First-principles data

At the r2SCAN meta-GGA level, SrCaMgGa (No. 216) shows an interband ε2 (0.5 eV) of 61, an interband ε2 (0.75 eV) of 29, an interband ε2 (1 eV) of 24, an interband ε2 (1.25 eV) of 18, an interband ε2 (1.5 eV) of 17 and an interband ε2 (2 eV) of 18.
At the r2SCAN meta-GGA level, Nb2AuAl (P4/mmm) shows a quadrupole coupling size (Al) of 9.56 MHz and a highest NQR line (Al) of 2.87 MHz.